First-principles data

Compound, Symmetry, Case, Theory, Calculated VBM–CBM gap [eV]
zircon-type YAsO4, I41/amd, on the r2SCAN structure, B3LYP, 6.36